SevenNet-l3i5 (machine-learned potential) gives CdHg4Se2STe2 in Cm a transverse speed of sound in a polycrystal of 1.328 km/s and an elastic Debye temperature of 139.9 K.
DFT (PBEsol) predicts that tetragonal NbRhIr2 in P4/mmm, tetragonal has a formation energy of -0.61 eV/atom.
DFT (PBEsol) predicts that cubic BaIn2O4 in Fd-3m, cubic (at a pressure of 3 GPa) has a lowest optical phonon at the zone centre (negative if imaginary) of 92.68 cm⁻¹, a mean electronic relative permittivity of 4.396, a long-wavelength refractive index (mean over directions) of 2.097 and a birefringence (extraordinary less ordinary index) of 0.000.
DFT (PBEsol) predicts that monoclinic RbNaCdO2 in C2/m, monoclinic has a formation energy of -1.16 eV/atom.
DFT-LDA predicts that tetragonal TiZr4Zn3 in P4/mmm, tetragonal has a density of states within about 0.2 eV of the Fermi level of 0.766 states/eV per atom.
PET-OMat-S (machine-learned potential) predicts that orthorhombic MgHg2ZnTe2S2 in Fmm2, orthorhombic has a bulk modulus of 43 GPa.
DFT (PBEsol) predicts that LuGaO3 in R-3c has a mean electron effective mass of 0.37 m_e.
DFT (r2SCAN) predicts that cubic Fr2NaGaF6 in Fm-3m, cubic has a formation energy of -3.01 eV/atom.
DFT (r2SCAN) gives orthorhombic K2AuBr2Cl2 in Cmmm, orthorhombic a lattice constant a of 9.857 Å, a lattice constant b of 10.78 Å, a lattice constant c of 4.165 Å, a density of 3.795 g/cm³, a mean distance to the nearest neighbour of 2.705 Å and a shortest distance from K to its first shell of neighbours of 3.237 Å.
PET-MAD-S 1.6 (machine-learned potential) gives triclinic Cd4Hg2S4TeSe in P1, triclinic a bulk modulus of 51 GPa.
DFT (PBEsol) gives trigonal ScAl3Ga2N6 in P3m1, trigonal a computed band gap of 2.79 eV.
r²SCAN+rVV10+SOC gives GaAlP2 in R3m a volume of 20.3 Å³/atom.